Formula	Space group	System	Functional	Result
diamond (C)	-	+1.5% biaxial strain in the (111) plane	PBE+D4	strain energy Es 9.655 meV/atom; half-trace of the in-plane stress tensor (compression negative) 17.64 GPa
La2YLuO6	P3m1	+1.5% uniaxial strain along [11-20], other dimensions held	CHGNet 0.3.0 (machine-learned potential)	strain energy Es 1.882 meV/atom; stress along the uniaxial loading direction (positive for tension) 2.571 GPa
BaGe	Cmcm	-1% uniaxial strain along [100]	PET-MAD-S 1.6 (machine-learned potential)	strain energy Es 0.764 meV/atom; stress along the uniaxial loading direction (positive for tension) -0.702 GPa
SiGe	Cm	+1.5% shear strain between [010] and [001]	PET-MAD-S 1.6 (machine-learned potential)	strain energy Es 0.706 meV/atom; shearing stress 0.668 GPa
TiMo2CrB4	Amm2	+1% biaxial strain in the (100) plane	PET-OMat-S (machine-learned potential)	strain energy Es 3.284 meV/atom; half-trace of the in-plane stress tensor (compression negative) 5.177 GPa
BiSbSe3	Pnma	-3% uniaxial strain along [010], other dimensions held	LDA	strain energy Es 6.719 meV/atom; stress along the uniaxial loading direction (positive for tension) -2.779 GPa
MnCo7	P4/mmm	+2% biaxial strain in the (110) plane, other dimensions held	MEAM (force field)	strain energy Es 11.77 meV/atom; half-trace of the in-plane stress tensor (compression negative) 8.063 GPa
NiCuSe2S2	P2/m	+2.25% shear strain between [010] and [100]	SevenNet-0 (machine-learned potential)	strain energy Es 0.119 meV/atom; shearing stress 0.101 GPa
W3Re	Pm-3n	-4.5% biaxial strain in the (001) plane, other dimensions held	EAM (force field)	strain energy Es 89.97 meV/atom; half-trace of the in-plane stress tensor (compression negative) -25.61 GPa
Sn2GeSiO8	Cmm2	-2.4% biaxial strain in the (010) plane	SevenNet-0 (machine-learned potential)	strain energy Es 21.72 meV/atom; half-trace of the in-plane stress tensor (compression negative) -14.39 GPa
NaLaScNbO6	C2/m	+3% uniaxial strain along [100], other dimensions held	PET-OMAD-S+D3(BJ) (machine-learned potential)	strain energy Es 8.215 meV/atom; stress along the uniaxial loading direction (positive for tension) 6.670 GPa
InAlSb2	I-42d	+2% biaxial strain in the (001) plane	PET-MAD-S 1.6+D3(BJ) (machine-learned potential)	strain energy Es 4.742 meV/atom; half-trace of the in-plane stress tensor (compression negative) 1.192 GPa
marcasite-type OsP2	-	+1.6% uniaxial strain along [010]	PBEsol	strain energy Es 5.949 meV/atom; stress along the uniaxial loading direction (positive for tension) 8.117 GPa
Sr2AlTaO6	C2/m	+1.5% uniaxial strain along [010]	PET-OMat-S (machine-learned potential)	strain energy Es 2.147 meV/atom; stress along the uniaxial loading direction (positive for tension) 3.800 GPa
Ti2IrPtSi4	Pm	+1% uniaxial strain along [010]	PET-MAD-S 1.6 (machine-learned potential)	strain energy Es 0.559 meV/atom; stress along the uniaxial loading direction (positive for tension) 1.250 GPa
W10GeSi5	Fmm2	+1.2% uniaxial strain along [010]	PET-MAD-S 1.6 (machine-learned potential)	strain energy Es 1.905 meV/atom; stress along the uniaxial loading direction (positive for tension) 3.598 GPa
rock-salt LiCl	-	-2% biaxial strain in the (001) plane	PET-MAD-S 1.6 (machine-learned potential)	strain energy Es 3.110 meV/atom; half-trace of the in-plane stress tensor (compression negative) -1.550 GPa
rock-salt NaBr	-	+1% uniaxial strain along [001]	PBE	strain energy Es 0.139 meV/atom; stress along the uniaxial loading direction (positive for tension) 0.339 GPa
SnGeSi2O8	Imm2	+2% biaxial strain in the (001) plane	SevenNet-l3i5 (machine-learned potential)	strain energy Es 6.950 meV/atom; half-trace of the in-plane stress tensor (compression negative) 5.598 GPa
AlBN2	R3m	+1% biaxial strain in the (0001) plane, other dimensions held	PBE	strain energy Es 2.823 meV/atom; half-trace of the in-plane stress tensor (compression negative) 5.569 GPa
ZnIn2S4	-	sheet, -1.5% uniaxial strain along a shortest lattice vector	PBE	strain energy Es 0.865 meV/atom; 2D uniaxial stress σ (positive in tension) -1.197 N/m
orthorhombic Ni4B3	-	-2% biaxial strain in the (001) plane	PET-MAD-S 1.6 (machine-learned potential)	strain energy Es 7.438 meV/atom; half-trace of the in-plane stress tensor (compression negative) -7.467 GPa
SnSi7C8	Pm	-0.75% biaxial strain in the (001) plane	PET-OMAD-S (machine-learned potential)	strain energy Es 1.991 meV/atom; half-trace of the in-plane stress tensor (compression negative) -3.921 GPa
Pb2SSe	-	sheet, +2% biaxial strain in its plane	PBEsol	strain energy Es 7.035 meV/atom; mean in-plane 2D stress (positive = tensile) 1.226 N/m